Computed values

MgBe2SeS2 in Cc
functional: TPSSh
remark: doubtful: it includes the strain energy of another functional's geometry
mixing energy relative to MgBe2Se3 and MgBe2S3 in the Cc structure: 3.783 meV per atom